DFT results

Formula, System, Theory, Remark, Smallest-magnitude principal value of the ⁶⁹Ga hyperfine tensor [MHz], Gallium-69 hyperfine parameter along the principal axis of second-strongest coupling [MHz], Largest-magnitude principal value of the ⁶⁹Ga hyperfine tensor [MHz]
gallium(III) nitride (GaN), "Nb_Ga defect, charge +1, spin 1/2, about C1 symmetry, nucleus: Ga with 4 N at 1.93 to 1.98 Å, 3.16 Å from the atom with the most spin", HSE06 hybrid DFT, the isotropic part lacks core polarization, 75.9, 76.5, 84.6